First-principles data

KCrSbAsS7 (space group P1) was studied in DFT-PBE (remark: doubtful: it includes the strain energy of another functional's geometry), where its ΔE_mix vs. C2 KCrAs2S7 and C2 KCrSb2S7 equals 1.263 meV per atom.